Simulation summary

PBEsol on rescaled r2SCAN geometries run on Ti2AlN (P63/mmc, No. 194), bound B–vacancy pair, with the vacancy on the Ti site, (remark: not checked against measurements) finished: log10 of the vacancies per host atom needed to trap half of the B (100 °C) = -10.5, log10 of the vacancies per host atom needed to trap half of the B (400 °C) = -6.5, log10 of the vacancies per host atom needed to trap half of the B (800 °C) = -4.7
PBEsol on rescaled r2SCAN geometries run on CoSi2 (Fm-3m), B trapped at a vacancy of Co (remark: not checked against measurements; the lowest interstitial has a host atom off its site, which may take a high barrier to reach; in the undisturbed crystal it would dissolve less, bind to vacancies much more strongly and perhaps move faster) finished: log10 of the vacancies per host atom needed to trap half of the B (100 °C) = -17.9, log10 of the vacancies per host atom needed to trap half of the B (400 °C) = -9.8, log10 of the vacancies per host atom needed to trap half of the B (800 °C) = -6.0
r2SCAN+rVV10 on rescaled r2SCAN geometries run on dititanium nitride (Ti2N) (P42/mnm, No. 136), bound B–vacancy pair, with the vacancy on the N site, (remark: not checked against measurements) finished: log10 of the vacancies per host atom needed to trap half of the B (100 °C) = -25.9, log10 of the vacancies per host atom needed to trap half of the B (400 °C) = -14.1, log10 of the vacancies per host atom needed to trap half of the B (800 °C) = -8.6
DFT-r2SCAN run on zirconium mononitride (ZrN) (Fm-3m, No. 225), bound B–vacancy pair, with the vacancy on the Zr site, (remark: not checked against measurements) finished: log10 of the vacancies per host atom needed to trap half of the B (100 °C) = -16.6, log10 of the vacancies per host atom needed to trap half of the B (400 °C) = -9.3, log10 of the vacancies per host atom needed to trap half of the B (800 °C) = -5.9